Formula, Symmetry, Case, Theory, Remark, Result
Ag4PtCu3, "C2/m, No. 12", -, vdW-DF-cx, doubtful: it includes the strain energy of another functional's geometry, enthalpy of formation 0.08 eV/atom
Mn3Pt5, "P2/m, No. 10", +0.5% biaxial strain in the (001) plane, PET-OMat-S (machine-learned potential), -, "energy difference ΔE with respect to the unstrained lattice 0.621 meV/atom; average in-plane normal stress (+ tensile, − compressive) 1.393 GPa"